Calculated properties

According to r²SCAN, the (001) facet of orthorhombic Pt$_{2}$Al intermetallic [Pnma] has an electron work function of 4.8 eV.

According to r²SCAN, K2ZnZrSeS3 [Cm] has a lowest E$_{f}$ (antisite pair) of 1.69 eV.

At the r²SCAN level, orthorhombic gold vanadium oxide AuVO$_{3}$ [Imma] shows a volume per atom of 17 Å³/atom.

According to r2SCAN+U+rVV10, triclinic Mn$_{2}$O$_{2}$(SeO$_{3}$) [P-1] has a ρ of 4.43 g/cm^3 and an energy above the convex hull of competing phases of 71 meV/atom.